First-principles data

1. Hf3Fe2Co7 (R-3m): r²SCAN V/N 13.3 Å³/atom
2. CaV2O6 (C222): r²SCAN V/N 13.6 Å³/atom
3. Sc-Mg-Zr compound ScMg₃Zr₂ (C2/m): r²SCAN V/N 23.0 Å³/atom
4. CaLa4P5 (Immm): r2SCAN+rVV10 V/N 27.2 Å³/atom
5. Ag3Sc2GeSe6 (C2/m): r²SCAN V/N 21.7 Å³/atom
6. Rb2Cu2ThTe4 (C2/m): r2SCAN+rVV10 V/N 31.9 Å³/atom
7. Eu-Ag-In compound EuAg₄In₈ (I4/mmm): r²SCAN V/N 22.7 Å³/atom
8. Li₃MnPu₂Se₆ (lithium manganese plutonium selenide) (C2/m): r²SCAN V/N 22.7 Å³/atom